First-principles data

| compound | system | functional | remark | quadrupole coupling eQVzz/h of ⁵⁹Co [MHz] | field-gradient asymmetry η |
|---|---|---|---|---|---|
| germanium (Ge) | Co_Ge center, at the measured lattice, charge 0, spin 1/2, about C3v symmetry, nucleus: Co with 4 Ge at 2.35 to 2.38 Å, part of the defect and with the most spin | HSE06 hybrid DFT | not checked against measurements; may be spin-contaminated | -30.7 | 0.00 |